- BaAuCuZn (space group R3m): DFT (PBEsol) ρ0λ averaged over transport directions 13.29 10⁻¹⁶ Ω m², basal-plane resistivity scaling figure of merit (ρ0λ) 11.18 10⁻¹⁶ Ω m², ρλ along the c-axis 21.40 10⁻¹⁶ Ω m², ν_VRH 0.326, polycrystalline longitudinal elastic wave velocity vl 3.139 km/s, polycrystalline shear wave velocity 1.595 km/s